| Crystal | Symmetry | Case | Theory | Remark | Result |
|---|---|---|---|---|---|
| InGaBr4 | P2/c | (010) surface, ending in 2 Br over In | r2SCAN+rVV10 | - | outer atoms move out from slab middle (Br) -0.03 Å |
| Hf2Pd2InBi(001) surface | I-42d | outermost layer a half layer of Pd, subsurface Hf2InBi | r²SCAN | - | outer atoms move out from slab middle (Pd) -0.25 Å |
| CaPdF4(112) surface | I4/mcm | outermost layer F, subsurface 2 F | r²SCAN | - | outer atoms move out from slab middle (F) -0.06 Å |
| SmIrSb(100) surface | Pnma | outermost layer Sm, subsurface Sb | r²SCAN | - | outer atoms move out from slab middle (Sm) -0.34 Å |
| V(210) surface | Pmma | outermost layer V, subsurface V | r²SCAN | - | outer atoms move out from slab middle (V) -0.10 Å |
| La4As3 | I-43d | (100) surface, ending in half a plane of As over 2 La | r2SCAN+rVV10 | - | outer atoms move out from slab middle (As) -0.18 Å |
| ZrHg3(100) surface | Pm-3m | outermost layer a half layer of Hg, subsurface ZrHg | r²SCAN | - | outer atoms move out from slab middle (Hg) -0.02 Å |
| cubic double perovskite Ba2MgWO6(100) surface | - | outermost layer a half layer of Ba, subsurface O | r²SCAN | - | outer atoms move out from slab middle (Ba) -0.22 Å |
| kukharenkoite-(La) (Ba2La(CO3)3F) | - | (013)-oriented surface, outermost layer F, subsurface 4 O | r²SCAN | - | outer atoms move out from slab middle (F) -0.34 Å |
| ThCo2Sn2 | P4/nmm | (001) surface, ending in half a plane of Sn over Co | r²SCAN | - | outer atoms move out from slab middle (Sn) -0.83 Å |
| HfCuGe2 | P4/nmm | (112) surface, ending in Ge over Hf2Cu2Ge2 | r²SCAN | - | outer atoms move out from slab middle (Ge) 0.13 Å |
| LiB6C(120) surface | Amm2 | outermost layer LiB, subsurface 2 B | r²SCAN | - | outer atoms move out from slab middle (B) -0.12 Å; outer atoms move out from slab middle (Li) -0.01 Å |
| Sc6Pd5Ge(100) surface | Immm | outermost layer Sc6Pd5Ge, subsurface Sc6Pd5Ge | r²SCAN | - | outer atoms move out from slab middle (Sc) 0.01 Å; outer atoms move out from slab middle (Pd) -0.27 Å; outer atoms move out from slab middle (Ge) 0.22 Å |
| α-LaS2(100) surface | P2_1/c | outermost layer S, subsurface La | r²SCAN | - | outer atoms move out from slab middle (S) 0.05 Å |
| NdBO3 | Pnma | (001) surface, ending in O over Nd | r²SCAN | - | outer atoms move out from slab middle (O) 0.06 Å |
| CeCo2Ge2(001) surface | I4/mmm | outermost layer a half layer of Ce, subsurface Ge | r²SCAN | - | outer atoms move out from slab middle (Ce) -0.37 Å |
| SiSeS(010) surface | Ima2 | outermost layer Se, subsurface S | r2SCAN+rVV10 | - | outer atoms move out from slab middle (Se) 0.00 Å |
| K2AlF5(110) surface | P4/mmm | outermost layer a half layer of K, subsurface F | r²SCAN | - | outer atoms move out from slab middle (K) -0.18 Å |
| Ca2In(101) surface | Pnma | outermost layer Ca, subsurface In and Ca | r²SCAN | - | outer atoms move out from slab middle (Ca) -0.15 Å |
| Mg2VO3(10-12) surface | P-3m1 | outermost layer Mg2VO3, subsurface Mg2VO3 | r2SCAN+U | - | outer atoms move out from slab middle (O) 0.01 Å; outer atoms move out from slab middle (Mg) -0.04 Å; outer atoms move out from slab middle (V) 0.00 Å |
| TaSi(011) surface | Immm | outermost layer Si, subsurface Ta | r²SCAN | - | outer atoms move out from slab middle (Si) 0.09 Å |
| Heusler Pd2MnIn(110) surface | - | outermost layer Pd2MnIn, subsurface Pd2MnIn | r²SCAN | - | outer atoms move out from slab middle (Pd) -0.15 Å; outer atoms move out from slab middle (Mn) -0.04 Å; outer atoms move out from slab middle (In) 0.17 Å |
| BaAgScSe2S | Cmcm | (011) surface, ending in Ag over SeS | r²SCAN | - | outer atoms move out from slab middle (Ag) -0.11 Å |
| Cu2Sb-type MnAlGe(100) surface | - | outermost layer MnAlGe, subsurface MnAlGe | r²SCAN | - | outer atoms move out from slab middle (Mn) 0.05 Å; outer atoms move out from slab middle (Al) -0.02 Å; outer atoms move out from slab middle (Ge) 0.18 Å |
| YVB4(010) surface | Pbam | outermost layer 2 B, subsurface Y | r²SCAN | - | outer atoms move out from slab middle (B) -0.13 Å |
| YTa2N4(100) surface | Cmcm | outermost layer YTa2N4, subsurface YTa2N4 | r²SCAN | - | outer atoms move out from slab middle (Y) 0.03 Å; outer atoms move out from slab middle (Ta) -0.22 Å |
| La3AlO6 | Cmc21 | (130) surface, ending in O over La | r²SCAN | - | outer atoms move out from slab middle (O) -0.34 Å |
| Tm4Ni2InGe4 | C2/m | (010) surface, ending in Tm4Ni2InGe4 over Tm4Ni2InGe4 | r²SCAN | - | outer atoms move out from slab middle (Tm) -0.04 Å; outer atoms move out from slab middle (Ni) -0.20 Å; outer atoms move out from slab middle (In) 0.01 Å |
| Sb2O5 | C2/c | (20-1) surface, ending in O (out of 3 O) over half a plane of Sb, O, 2 O (out of 3 O) and O | r²SCAN | The electron affinity lies outside the usual range, so it may be wrong | outer atoms move out from slab middle (O) 0.50 Å |
| Ba4Si3Br2(10-1) surface | P2_1/c | outermost layer Ba, subsurface Ba and Br | r2SCAN+rVV10 | - | outer atoms move out from slab middle (Ba) -0.21 Å |
| Bi2TeO6(001) surface | Cmce | outermost layer a half layer of Bi2Te, subsurface O | r²SCAN | - | outer atoms move out from slab middle (Te) -0.34 Å |
| CsCl-type ThBi(111) surface | - | outermost layer a half layer of Bi, subsurface Th | r2SCAN+rVV10 | - | outer atoms move out from slab middle (Bi) 0.05 Å |